Calculated properties

Calculations on gaseous CuCp(OH2) (name: aqua(cyclopentadienyl)copper) with CCSD(T)//ωB97X-D3(BJ) (remark: not checked against measurements) yield a vertical ionization energy of 7.11 eV, an adiabatic ionization energy (the cation is rearranged) of 6.96 eV and an anion vertical detachment energy (the anion is in loosely held pieces) of 1.57 eV.

With ωB97M-V//ωB97X-D3(BJ), we obtain for gaseous InCl2(hmds) (name: (bis(trimethylsilyl)amido)dichloroindium) (remark: not checked against measurements) a vertical ionization energy of 8.91 eV, an adiabatic ionization energy of 8.32 eV, a vertical electron affinity of 0.23 eV, an adiabatic electron affinity of 1.99 eV and an anion vertical detachment energy of 3.22 eV.

With CCSD(T)//ωB97X-D3(BJ), we obtain for gaseous SnHEt3 (name: triethylhydridotin) (remark: not checked against measurements) a vertical ionization energy of 9.15 eV and an adiabatic ionization energy of 8.31 eV.

Calculations on gaseous BCl2(iPr-amd) (name: dichloro(N,N'-diisopropylacetamidinato)borane) with r2SCAN-D4//ωB97X-D3(BJ) (remark: not checked against measurements) yield a vertical ionization energy of 7.97 eV, an adiabatic ionization energy of 7.72 eV, an adiabatic electron affinity of 0.22 eV and an anion vertical detachment energy of 1.55 eV.

Calculations on gaseous Rh(NH2)(chd) (name: amido(1,3-cyclohexadiene)rhodium) with CCSD(T)//ωB97X-D3(BJ) (remark: not checked against measurements) yield a vertical ionization energy of 7.60 eV, an adiabatic ionization energy of 7.31 eV, an adiabatic electron affinity of 0.31 eV and an anion vertical detachment energy of 0.71 eV.

With CCSD(T)//ωB97X-D3(BJ), we obtain for gaseous Te(tBu)Cl (name: (tert-butyl)chlorotellurium) (remark: not checked against measurements) a vertical ionization energy of 8.10 eV, an adiabatic ionization energy of 8.04 eV, a vertical electron affinity of 0.32 eV, an adiabatic electron affinity of 1.46 eV and an anion vertical detachment energy of 2.43 eV.

With CCSD(T)//ωB97X-D3(BJ), we obtain for gaseous TaCl2Br3 (name: tribromodichlorotantalum) (remark: not checked against measurements) a vertical ionization energy of 10.29 eV, an adiabatic ionization energy (the cation is rearranged) of 9.45 eV, a vertical electron affinity of 2.46 eV, an adiabatic electron affinity of 2.73 eV and an anion vertical detachment energy of 2.86 eV.

With r2SCAN-D4//ωB97X-D3(BJ), we obtain for gaseous Zr(OMe)4(SMe2) (name: (dimethyl sulfide)tetramethoxozirconium) (remark: not checked against measurements) a vertical ionization energy of 7.92 eV and an adiabatic ionization energy of 7.56 eV.

With CCSD(T)//ωB97X-D3(BJ), we obtain for gaseous La(iPrCp) (name: (isopropylcyclopentadienyl)lanthanum) (remark: not checked against measurements; a ground state's spin is unsure; not a one-electron transition, so may not be a spectrum's first strong band) a vertical ionization energy of 4.86 eV.

Calculations on gaseous Ti(NMe2)3(O2CH) (name: tris(dimethylamido)(formato)titanium) with PBE0-D3(BJ)//ωB97X-D3(BJ) (remark: not checked against measurements) yield a vertical ionization energy of 7.59 eV, an adiabatic ionization energy of 6.74 eV, an adiabatic electron affinity of 0.77 eV and an anion vertical detachment energy of 1.23 eV.

Calculations on gaseous P(OH)(OiPr)2 (name: hydroxydiisopropoxyphosphine) with PBE0-D3(BJ)//ωB97X-D3(BJ) (remark: not checked against measurements) yield a vertical ionization energy of 8.86 eV, an adiabatic ionization energy of 7.74 eV, an adiabatic electron affinity (the anion is in loosely held pieces) of 0.16 eV and an anion vertical detachment energy (the anion is in loosely held pieces) of 1.52 eV.